Calculated properties

[DLPNO-CCSD(T)/CBS//B3LYP-D4 plus ωB97M-V/SMD solvation] the aqueous cleavage of the Si-O bond of Si(CH3)(OH)2-OSiH3 (a cluster model of a low-k organosilicate) by acid hydrolysis with H3O⁺, 2 further explicit waters, etchant at 1 mol/L, associative path (remark: this method missed its lab check; the change with temperature is unreliable; probably too high, as the hydronium must stay beside the bond): log10 of the Eyring rate per bond in s⁻¹ (80 °C, 1 mol/L of etchant) = -2.3, log10 of the Eyring rate per bond in s⁻¹ (160 °C, 1 mol/L of etchant) = -1.1
[ωB97X-V] transition state for conversion of WHBr4 and H2 into WH2Br3 and HBr by homogeneous vapor-phase protonolysis, on the doublet potential energy surface: W-Br distance (breaking bond) = 2.77 Å, W-Br Mayer bond order (breaking bond) = 0.55, H-H distance (breaking bond) = 1.12 Å, H-H Mayer bond order (breaking bond) = 0.24, W-H distance (forming bond) = 1.76 Å, W-H Mayer bond order (forming bond) = 0.64